| compound | symmetry | case | theory | remark | formation enthalpy [eV atom⁻¹] |
|---|---|---|---|---|---|
| Li2H2PCl | Pm | - | PET-OMat-S (machine-learned potential) | - | -0.7 |
| PdTaNbS6 | - | sheet | DFT (r2SCAN) | doubtful: it includes the strain energy of another functional's geometry | -0.9 |